DFT results

| formula | space group | method | bulk modulus [GPa] |
|---|---|---|---|
| MnRh6In5 | Cmmm | PET-OMat-S (machine-learned potential) | 149 |
| Cd2Ge2PAs3 | C2 | PET-OMat-S (machine-learned potential) | 53 |
| ZrPd3Hg4 | I4/mmm | r²SCAN | 114 |
| Pt3AuSb8 | R-3 | PBEsol | 110 |